Calculated properties

| Crystal | System | Method | Remark | Result |
|---|---|---|---|---|
| methylated amorphous SiO2 (a model of SiOCH), with 2.8 Si-CH3 and 1.4 OH per nm² | reaction [CHO2]* + Ru(EtCp)2 → EtCp* + [CHO2]Ru(EtCp) (Ru(EtCp)2 = bis(ethylcyclopentadienyl)ruthenium) at a full inhibitor layer of HCOOH (bound by HCOOH + OH* → CHO2* + H2O; 1.4 per nm²), less one molecule per cell,, 1.45 nm² cell | rev-vdW-DF2//r2SCAN+rVV10 | not checked against measurements; from a constrained structure, not a true saddle; one patch of a glass that a learned potential made; the slab may have a lower form | energy of the transition state with respect to the separated reactants 2.80 eV; reaction barrier from the adsorbed state 3.39 eV |
| amorphous WO3 with 4.1 OH/nm² (model of the native oxide on W) | reaction [C2H3O2]* + Ru(tmm)(CO)3 → [C2H3O2]Ru(tmm)(CO)2* + CO (Ru(tmm)(CO)3 = tricarbonyl(trimethylenemethane)ruthenium) at a full inhibitor layer of acetic acid (bound by AcOH + OH* → C2H3O2* + H2O; 3.4 per nm²), less one molecule per cell,, 1.46 nm² cell | r2SCAN+rVV10 | not checked against measurements; an unconfirmed saddle; one patch of a glass that a learned potential made | energy of the transition state with respect to the separated reactants 1.26 eV; reaction barrier from the adsorbed state 2.04 eV |
| non-crystalline HfO2 with 6.7 surface OH groups per square nanometer | reaction O-H* + Hf(NMe2)4 → O-Hf(NMe2)3* + HNMe2 (Hf(NMe2)4 = tetrakis(dimethylamido)hafnium) at a full inhibitor layer of trichloro(propyl)silane (bound by Si(nPr)Cl3 + H* → SiC3H7Cl2* + HCl; 2.5 per nm²), less one molecule per cell,, 1.19 nm² cell | ωB97M-V//r2SCAN+rVV10 | not checked against measurements; a surface atom is drawn up, over an unknown barrier; from a constrained structure, not a true saddle; one patch of a glass that a learned potential made; the top may be a constrained point on the way into the layer | energy of the transition state with respect to the separated reactants 0.14 eV; reaction barrier from the adsorbed state 1.26 eV; ΔE_TS = E_TS(with inhibitor) − E_TS(without inhibitor), best site on each surface 2.27 eV |
| clean W(110) surface | reaction [C5H14NSi]* + SiH2(NEt2)2 → NEt2* + [C5H14NSi]SiH2(NEt2)* (SiH2(NEt2)2 = bis(diethylamino)silane) at a full inhibitor layer of (dimethylamino)trimethylsilane (bound by SiMe3(NMe2) → SiC5H14N* + ½ H2; 2.0 per nm²), 1.48 nm² cell | optB88-vdW//r2SCAN+rVV10 | not checked against measurements; from a constrained structure, not a true saddle | energy of the transition state with respect to the separated reactants 3.14 eV; reaction barrier from the adsorbed state 3.98 eV |
| NH2/NH-terminated amorphous Si3N4 (4.3 NH2/nm², 4.3 NH/nm²) | reaction Mo(cht)(CO)3 → Mo(cht)(CO)2* + CO (Mo(cht)(CO)3 = tricarbonyl(cycloheptatriene)molybdenum) at a full inhibitor layer of acetylacetone (enol) (bound by Hacac + NH2* → C5H7O2* + NH3; 3.4 per nm²), 1.16 nm² cell | HSE06-D3(BJ)//r2SCAN+rVV10 | not checked against measurements; from a constrained structure, not a true saddle; its edge-sharing tetrahedra may be unusually reactive; one patch of a glass that a learned potential made; the slab has a lower form | energy of the transition state with respect to the separated reactants 5.72 eV; reaction barrier from the adsorbed state 6.37 eV; ΔE_TS = E_TS(with inhibitor) − E_TS(without inhibitor), best site on each surface 5.23 eV |
| clean Ru(0001) surface | reaction Hf(NMe2)4 → C8H23HfN4* + H* (by C-H scission; Hf(NMe2)4 = tetrakis(dimethylamido)hafnium) at a full inhibitor layer of HCOOH (bound by HCOOH → CHO2* + ½ H2; 7.6 per nm²), less one molecule per cell,, 1.57 nm² cell | optB88-vdW//r2SCAN+rVV10 | not checked against measurements; the inhibitors move aside, over an unknown barrier | energy of the transition state with respect to the separated reactants -0.52 eV; reaction barrier from the adsorbed state 0.57 eV; ΔE_TS = E_TS(with inhibitor) − E_TS(without inhibitor), best site on each surface 2.21 eV; reaction energy with the products still adsorbed, referenced to the separated reactants -1.13 eV |
| amorphous TiO2 with 4.1 OH per nm², carrying the product of O-H* + MoF6 → O-MoF5* + HF (with that O pulled off the surface in the product's settled form) | reaction MoOF5* + H2 → MoHOF4* + HF, 1.46 nm² cell | HSE06-D3(BJ)//r2SCAN+rVV10 | not checked against measurements; one patch of a glass that a learned potential made; the precursor's own reaction is doubtful; the reference surface relaxed to a lower form; the surface rearranged as it relaxed | energy of the transition state with respect to the separated reactants 1.49 eV; reaction energy with the products still adsorbed, referenced to the separated reactants 0.93 eV; overall reaction energy, separated reactants to separated products 1.29 eV; ΔE_rxn (separated reactants → separated products, surface annealed) 1.08 eV; gaseous product desorption energy 0.36 eV |
| porous methylated silica glass (SiCOH) containing two CH3 groups per three Si (modeled by Si27C18O45H54) | reaction Si-O + H2 → Si-H + H-O of one molecule with one Si-O bond, at one 1.61 Å bond picked as typical, with the attacked Si bonded to 4 O, and the leaving O to 2 Si at an angle of 143° to the bond | r2SCAN+rVV10 | barely checked against measurements; the glass is a bond-switching model; probably about 0.2 eV too low, to judge by coupled cluster on molecules | ΔE‡ (relative to the separated gas molecule and glass) 2.69 eV; reaction barrier measured from the molecule's most stable state beside the bond 2.76 eV |
| bare TiN(100) | reaction Mo(C6H6)2 → C12H11Mo* + H* (by C-H scission, on the surface's metal atoms) at a full inhibitor layer of butanethiol (bound by BuSH → C4H9S* + ½ H2; 5.6 per nm²), 1.78 nm² cell | rev-vdW-DF2//r2SCAN+rVV10 | not checked against measurements; a structure isn't fully relaxed; from a constrained structure, not a true saddle; the inhibitors move aside, over an unknown barrier; the reference layer relaxed to a lower form | energy of the transition state with respect to the separated reactants 6.87 eV; ΔE_TS = E_TS(with inhibitor) − E_TS(without inhibitor), best site on each surface 6.39 eV |
| hydroxylated monoclinic ZrO2 (-111) surface with a bridging OH density of 4.5 nm⁻² | reaction O-[C3H9Si]* + HfCl4 → O-HfCl3* + [C3H9Si]Cl at a full inhibitor layer of (dimethylamino)trimethylsilane (bound by SiMe3(NMe2) + H* → SiC3H9* + C2H7N; 3.0 per nm²), 1.33 nm² cell | optB88-vdW//r2SCAN+rVV10 | not checked against measurements; the top may be a constrained point on the way into the layer | energy of the transition state with respect to the separated reactants 0.48 eV |
| amorphous SiO2 containing one OH for every six silicon atoms (simulated as Si36O75H6) | reaction Si-OH + NH3 → Si-NH2 + H2O of one molecule with one Si-OH bond, lowest found in a search over such bonds | r2SCAN on r2SCAN+rVV10 geometries | barely checked against measurements; the glass is a bond-switching model; probably about 0.2 eV too low, to judge by coupled cluster on molecules | ΔE‡ (relative to the separated gas molecule and glass) 1.06 eV |
| clean Cu(111) surface | reaction CoCp2 → C10H9Co* + H* (by C-H scission; CoCp2 = bis(cyclopentadienyl)cobalt) at a full inhibitor layer of butanethiol (bound by BuSH → C4H9S* + ½ H2; 6.1 per nm²), 1.48 nm² cell | rev-vdW-DF2//r2SCAN+rVV10 | not checked against measurements; a structure isn't fully relaxed; a surface atom is drawn up, over an unknown barrier; from a constrained structure, not a true saddle; includes a rearrangement of the surface; the inhibitors move aside, over an unknown barrier | energy of the transition state with respect to the separated reactants 3.69 eV; reaction barrier from the adsorbed state 4.01 eV; ΔE_TS = E_TS(with inhibitor) − E_TS(without inhibitor), best site on each surface 3.69 eV |
| amorphous Al2O3 with 7.2 OH per nm² | reaction PH3 → PH2* + H*, 1.11 nm² cell | rev-vdW-DF2//r2SCAN+rVV10 | r2SCAN+rVV10 missed its lab check on barriers; one patch of a glass that a learned potential made; the slab has a lower form | energy of the transition state with respect to the separated reactants 1.80 eV |
| borosilicate glass (BSG) with 4 B atoms per 15 Si atoms (Si30B8O72 cell) | reaction B-O + NH3 → B-NH2 + H-O of one molecule with one B-O bond, at one 1.36 Å bond picked as typical, with the attacked B bonded to 3 O, and the leaving O to 1 B and 1 Si at an angle of 125° to the bond | r2SCAN+rVV10 | barely checked against measurements; the glass is a bond-switching model; probably about 0.2 eV too low, to judge by coupled cluster on molecules | ΔE‡ (relative to the separated gas molecule and glass) 0.79 eV; reaction barrier measured from the molecule's most stable state beside the bond 1.69 eV |
| non-crystalline Ta2O5 with 4.7 surface OH groups per square nanometer | reaction O-[C4H12NSi]* + HfCl4 → O-HfCl3* + [C4H12NSi]Cl at a full inhibitor layer of bis(dimethylamino)dimethylsilane (bound by SiMe2(NMe2)2 + H* → SiC4H12N* + C2H7N; 3.1 per nm²), 1.27 nm² cell | r2SCAN+rVV10 | not checked against measurements; one patch of a glass that a learned potential made; the slab has a lower form | energy of the transition state with respect to the separated reactants 1.22 eV; reaction barrier from the adsorbed state 1.65 eV; reaction energy with the products still adsorbed, referenced to the separated reactants -0.02 eV; overall reaction energy, separated reactants to separated products 0.09 eV |
| amorphous hydrogenated silicon with 10 at.% hydrogen content (simulated as H12Si108) | reaction Si-Si + H2 → Si-H + H-Si of one molecule with one Si-Si bond, at one 2.33 Å bond picked as typical, with the attacked Si bonded to 4 Si, and the leaving Si to 4 Si at angles of 89°, 111° and 134° to the bond | r2SCAN+rVV10 | barely checked against measurements; a learned potential made the glass; other bonds change too; some cells of the glass have a lower form; probably about 0.2 eV too low, to judge by coupled cluster on molecules | ΔE‡ (relative to the separated gas molecule and glass) 1.76 eV |